Q: What does r²SCAN give for Rb4Nb4SbO6(B2O5)3(BO3) in P1?
A: The average volume per atom is 14 Å3/atom.